Computed values

formula, case, method, ¹⁴N principal hyperfine coupling constant (smallest in magnitude) [MHz], ¹⁴N HFC principal value A_ii (second largest in magnitude) [MHz], principal ¹⁴N hyperfine coupling constant of largest magnitude [MHz], part of the ¹⁴N hyperfine constant a_iso due to core-electron spin polarization [MHz]
β-trisilicon tetranitride, "Zn-on-Si substitution, charge -1, spin 1/2, about Cs symmetry, nucleus: N with 2 Si at 1.74 Å and 1 Zn at 1.99 Å, with the most spin", HSE06 hybrid DFT, -9.36, -9.92, 98.9, -35.9